Simulation summary

[r²SCAN+rVV10] free-standing (100) slab of monoclinic (P21/c) HfO₂ with 6 cation layers, ε∥ = -3% (biaxial), no surface passivation (remark: this method missed its lab check): cation interlayer relaxation Δd_1,2 vs. bulk (counted from the surface inward, top and bottom averaged) = -1.6 %, cation interlayer relaxation Δd_2,3 vs. bulk (counted from the surface inward, top and bottom averaged) = 0.3 %, cation interlayer relaxation Δd_3,4 vs. bulk (counted from the surface inward, top and bottom averaged) = -0.2 %
[r²SCAN+rVV10] wurtzite-structure AlN with 25% of its cation sites occupied by Dy, cell and ions relaxed to zero stress, single Al₃₆Dy₁₂N₄₈ SQS cell (remark: this method missed its lab check): high-frequency relative permittivity ε∞ perpendicular to c = 5.04, ion-clamped dielectric constant parallel to c = 5.13
[r²SCAN+rVV10] amorphous Si₃N₄ with areal densities of 4.3 × 10¹⁴ NH₂/cm² and 4.3 × 10¹⁴ NH/cm², F atom (bonded to B; one of 3 alike) of intact adsorbed BF3, at a coverage of 0.86/nm² (remark: one small patch, and a learned potential made the glass; the surface is metastable, as it has a lower form): bond distance R(F–B) = 1.39 Å, z coordinate relative to the highest non-hydrogen atom of the slab without adsorbate = 0.5 Å
[ωB97M-V//r²SCAN+rVV10] hydroxylated α-cristobalite SiO₂(101) with 4.9 single silanols per nm², reaction O-Hf(C5H5)(NMe2)2* + H → O-Hf(C5H5)(NMe2)(NMeCH2)* + H2 (hydrogen abstraction by a radical; following O-H* + HfCp(NMe2)3 → O-Hf(C5H5)(NMe2)2* + HNMe2; the grafted Hf is bonded to one O of the surface), slab model with a 1.63 nm² lateral cell (remark: not checked against measurements): ΔE‡ (from the adsorbed state) = 0.07 eV, transition-state energy relative to the separated reactants = 0.24 eV, Eb,rev referenced to the adsorbed products = 0.81 eV, energetic span δE, max(Ej − Ei) with state j after state i, desorption included = 0.24 eV
[LAK on r²SCAN geometries] amorphous oxide of In and Ga in the atomic ratio 1:1, O atom (bonded to 3 Ga; 2.82 Å from the defect) at an O vacancy holding two H (charge +2; as one H on metal and a hydroxyl; the missing O was bonded to 1 In and 2 Ga; nearest metals Ga at 1.6 Å, In at 2.1 Å, Ga at 2.7 Å, Ga at 3.0 Å and In at 3.2 Å) (remark: such values missed their lab check; a learned potential made the glass): ¹⁷O quadrupolar coupling constant C_Q = 5.81 MHz
[RPBE] interstitial F at the coincidence interface of tetragonal MoSi2(110) with Ti(0001), areal solute density 1/0.71 nm⁻², commensurate 4:9 surface cells, θ = 0.1°, ε(Ti) = 2.8%, 2.5% (remark: the same calculation in r2SCAN missed its lab check; an idealized interface, with no sites tried inside the Ti; the conductor would break within itself first): Rice-Wang ΔW_sep per solute, solute retained on the cleaved Ti surface (< 0 embrittling) = -2.40 eV
[optB86b-vdW on r²SCAN geometries] WSi₂ in #139, Na diffusion via vacancies, on the Si sublattice, in a pair with one Si vacancy (remark: not checked against measurements; may not be converged with the cell's size): Eb(solute–vacancy), with Eb > 0 for attraction = -0.02 eV
[transition-state theory on HSE06-D3(BJ)//r²SCAN+rVV10] hydroxylated monoclinic ZrO2(-111), with 4.5 bridging OH per nm², reaction O-H* + MoCl5 → O-MoCl4* + HCl at a full inhibitor layer of aniline (bound by aniline + OH* → C6H6N* + H2O; 2.3 per nm²), less one molecule per cell,, 1.33 nm² cell, gas at 10 Pa (remark: not checked against measurements; its electronic state is in doubt; with estimated vibrations): base-10 logarithm of the per-site net rate in s⁻¹ at 250 °C, assuming no competing reactions = 4.1, base-10 logarithm of the per-site net rate in s⁻¹ at 400 °C, assuming no competing reactions = 4.1, base-10 logarithm of the per-site net rate in s⁻¹ at 550 °C, assuming no competing reactions = 4.0
[RPBE ΔSCF on r²SCAN+rVV10 geometries] adsorbate-free Mo (110) facet, surface Mo atom (bonded to H and 10 Mo; level with the adsorbate-free surface's top heavy atom; one of 3 alike) beside adsorbed atomic H, at a coverage of 0.89/nm²: EB(Mo 3d5/2) (EF = 0, calibrated to one experimental line) = 227.72 eV, Mo 3d5/2 relative binding energy (substrate line set to zero) = -0.17 eV
[LDA on rescaled PBEsol geometries] TiN in #225, (113) surface, unreconstructed, vicinal to N-terminated (111), most stable step-edge termination (PBEsol, mid-range chemical potentials), lowest-coordinated atom 3-fold N, deficit of 0.33 N atoms per period relative to bulk plus terraces (remark: not checked against measurements): electron work function = 4.80 eV; vs expt.: TiN (Fm-3m): work function 4.7 eV
[HSE06 on r²SCAN geometries] a-In–Ga–Zn–O with cation ratio In:Ga:Zn = 1:3:2, O atom (bonded to 2 Ga and 1 Zn at 1.86 to 2.04 Å), undefected host, quenched structure no. 1 (remark: such values missed their lab check; a learned potential made the glass): ¹⁷O quadrupolar coupling constant C_Q = -3.53 MHz
[rev-vdW-DF2] the reaction MoCl4(g) + 4 SiH4(g) → MoSi2(s) + 2 SiCl2(g) + 8 H2(g) (remark: this method missed its lab check, putting depositions too far uphill): reaction energy (electronic) = -1.74 eV, reaction free energy at 200 °C with each gas at 1 bar = -4.66 eV, reaction free energy at 300 °C with each gas at 1 bar = -5.20 eV, reaction free energy at 400 °C with each gas at 1 bar = -5.76 eV